DFT results

| crystal | symmetry | theory | result |
|---|---|---|---|
| YCuGa6 | P4/mmm | DFT (r2SCAN) | field gradient Vzz (Y) 0.57 ×10²¹ V/m²; field gradient's asymmetry (Y) 0.00; field gradient Vzz (Cu) 1.68 ×10²¹ V/m²; field gradient's asymmetry (Cu) 0.00; quadrupole coupling size (Cu) 8.94 MHz; highest NQR line (Cu) 4.47 MHz |
| PaF4 (protactinium tetrafluoride) | P-42_1c | DFT (r2SCAN) | formation energy -4.13 eV per atom |